DFT results

Within r2SCAN+rVV10, a freestanding (110)-oriented rutile TiO₂ (P42/mnm) film 6 cation layers thick (2×1 cell with bare faces: 1 Zr substituted for Ti, 38 Å² cell, dopant layer = outermost cation layer) (remark: this method missed its lab check) is found to have a segregation energy from the film's middle (negative if favorable) of 0.062 eV per Zr.